First-principles data

Within DD-r²SCAN, sulfur substituting for oxygen (SO) in monoclinic hafnium(IV) oxide (at the O site with 3 Hf neighbors (average distance 2.08 Å), spin moment 1 μB in the +5 charge state and 0 μB in the +4 charge state) (remark: it has rearranged away from the named sites; one charge is never the lowest (negative U); the same atoms are lower as another defect; an unsure charge correction; such values missed their lab check) is found to have a luminescence band width at 0 K for capture of an electron by the defect with charge +5 of 0.50 eV.
Within r2SCAN, a •Si≡C3 center with O added close to the SiO2/4H-SiC{0001} interface (distance from interface 1 0.8 Å, within 4H-SiC, (0001) Si-face in contact with SiO2) (remark: one site in one model; the site was built around H, so may be tight; a lower structure may be missing; the passivant also bonds to other atoms; the defect moves or rebonds away from this site; not checked against measurements) is found to have a binding energy Eb referenced to an isolated O atom, positive for a bound state, with the defect charge unchanged at +1 of 3.63 eV and an O binding energy EB w.r.t. the free atom in the p-type limit (EF at the VBM of 4H-SiC, positive means bound) of 3.63 eV.
Within r2SCAN, wurtzite Zn0.67Mg0.33O with 6.25% uncompensated vacancies on the oxygen sublattice (zero stress, single Zn32Mg16O45 SQS, lowest-energy unconstrained switching path found, 48 f.u. reversed) (remark: not checked against measurements) is found to have a barrier height for polarization switching of 54.4 meV per formula unit.
Within rev-vdW-DF2 on r²SCAN+rVV10 geometries, single gallium adatom on suspended monolayer MoTe2 (1H polytype) without defects (remark: the same calculation in r2SCAN+rVV10 missed its lab check) is found to have an adsorption energy at the most stable site, relative to the isolated atom (positive = bound) of 1.24 eV and a saddle-point energy for passing through, measured from the free-atom limit of 1.00 eV.
The band of the Ru-B stretch of B bonded to two Cl and three Ru (mixed with the skeletal bend at B bonded to two Cl and three Ru; one mode per cell) at the reacting site after the step BCl3 → BCl2* + Cl* on bare Ru(0001) (1.0 nm² cell) was studied in r²SCAN+rVV10 (remark: such values missed their lab check in r2SCAN+rVV10; the product may have lower forms), where its harmonic vibrational wavenumber ν̃ equals 417 cm⁻¹.
Within r²SCAN+rVV10, CH3Cl on the hydroxylated (0001) face of alpha-phase Al2O3 bearing 15.3 bridging OH nm⁻² (adsorbed as the whole molecule, 0.73 per square nanometre) is found to have an E_def(surface) of 0.03 eV, a molecular deformation energy on adsorption of 0.00 eV, an adsorbate-slab interaction energy, excluding deformation energies of -0.42 eV, a nonlocal dispersion contribution to the adsorption energy of -0.16 eV, a ZPE change on adsorption of 0.03 eV and a largest harmonic wavenumber of the adsorbed species of 3166 cm⁻¹.
Within rev-vdW-DF2, an adlayer of atomic Al on Al/Ru-terminated RuAl(110) (1.01 nm² cell) (remark: not checked against measurements) is found to have an average formation energy per adsorbate at a coverage of 1.0 nm⁻², relative to bulk Al of -0.88 eV, an average formation energy per adsorbate at a coverage of 3.9 nm⁻², relative to bulk Al of -0.93 eV, an average formation energy per adsorbate at a coverage of 5.9 nm⁻², relative to bulk Al of -0.93 eV, an average formation energy per adsorbate at a coverage of 7.9 nm⁻², relative to bulk Al of -0.95 eV, an average formation energy per adsorbate at a coverage of 8.9 nm⁻², relative to bulk Al of -0.88 eV and an average formation energy per adsorbate at a coverage of 9.9 nm⁻², relative to bulk Al of -0.84 eV.
Within LAK on r²SCAN geometries, an O atom (neighbours Zn at 1.88 Å (which has 3 O), In at 2.04 Å (3 O), In at 2.08 Å (5 O); 2.81 Å from the defect) at an O vacancy holding one H (charge 0; as H on metal; the missing O was bonded to 1 In, 1 Ga and 2 Zn; nearest metals Ga at 1.9 Å, Zn at 2.4 Å, Zn at 2.5 Å, In at 2.9 Å and Ga at 3.4 Å) in amorphous InGaZnO4 (cooled at 270 K/ps) (remark: a learned potential made the glass; this form is never the stable one in HSE06) is found to have a Ns↑ − Ns↓ in the atom's PAW sphere of 0.004 electrons and a p-orbital spin population in the atom's PAW sphere of 0.050 electrons.
A C atom (bonded to 3 H and N; one of 6 alike) of intact adsorbed SiH(NMe2)3 on clean Ir(111) surface (coverage 0.98 × 10¹⁴ cm⁻²) was studied in r²SCAN on r²SCAN+rVV10 geometries (remark: at best metastable, as a reacted form is lower), where its ground-state q_Bader(C) equals 0.34 e, its C Bader charge (core-hole state, incl. hole charge) equals -0.76 e, its change in adsorbate Bader electron population from the ground state to the core-hole state (overestimates electron transfer) equals 0.41 and its spread of the C 1s initial-state shifts across like atoms (highest minus lowest) equals 0.14 eV.
Within B3LYP-D4/C-PCM, the second transition state in the aqueous cleavage of the Si-O bond of Si(OH)2-O in the ring Si(OH)2O(Si(OH)2O)2 (a cluster model of strained SiO2) by HF (3 further explicit waters, etchant at 1 mol/L, associative path; at this point: Si-O breaks and H transfer) is found to have a r(Si–O_leaving) of 1.872 Å and an imag. freq. (abs. value) of 481 cm⁻¹.
an isolated neutral Ga–Y atom pair (lowest-energy state found, separate α and β spatial orbitals) was studied in scalar-relativistic r²SCAN, where its twice the total spin projection (2S_z) at 2.2 Å equals 4.
wurtzite-structure ZnO containing 16.7 at.% sodium and 16.7 at.% aluminum relative to total cations (stress-free, Zn32Na8Al8O48 SQS supercell, one configuration, monodomain) was studied in r²SCAN+rVV10 (remark: this method missed its lab check), where its piezoelectric strain coefficient d33 equals 15.1 pm/V, its piezoelectric strain coefficient d31 equals -6.9 pm/V, its piezoelectric strain coefficient d15 equals -12.5 pm/V and its d33,f piezo coefficient of a clamped thin film (c-axis direction) equals 7.41 pm/V.
Within r²SCAN + Landauer transport, the Σ25 (534)[11-2] symmetric tilt grain boundary in fcc Cu (remark: this method missed its lab check) is found to have a specific resistance (resistance × area) of 0.223 fΩ m², a mean reflection coefficient for electrons of 20.0 % and a specific Landauer conductance (per unit area) of 0.8968 ×10¹⁵ S/m².
Within ωB97M-V//r²SCAN+rVV10, WF6 adsorbed on hydroxylated m-ZrO2(-111), 4.5 bridging OH nm⁻² (adsorbed as the whole molecule, 0.75 per square nanometre) (remark: not checked against measurements; a bond of the surface opens) is found to have an adsorbate binding energy Eb (more negative = stronger binding) of -2.94 eV.
A C atom (in C4MoO4; bonded to O and Mo, and to 3 Rh of the surface) of reacted Mo(CO)6 (split into C4MoO4 (on Rh) and 2 × CO (on Rh)) on clean Rh(111) surface (coverage 1.01 × 10¹⁴ cm⁻²) was studied in r²SCAN+rVV10 (remark: other products may be lower), where its bonded C–O distance equals 1.22 Å, its bonded C–Mo distance equals 2.67 Å, its shortest adsorbate–surface C–Rh distance equals 2.00 Å, its d_max(C–Rh_surf) equals 2.10 Å and its Δz above the uppermost heavy atom of the adsorbate-free surface equals 1.4 Å.
Within one-shot HSE06 on r²SCAN+rVV10 orbitals and geometries, a Pca2_1 HfO2 (001) slab in vacuum (6 cation layers) (polar axis c, 1×2 cell, with 2 × (OH⁻ added on the positive face and H⁺ added on the negative face), doped with 1 Al for Hf and 1 F for O per 52 Å² cell, dopants in the middle layers) (remark: not checked against measurements) is found to have a solution energy (taking up corundum and HF and giving off monoclinic HfO2 and H2O) of 0.033 eV per Al.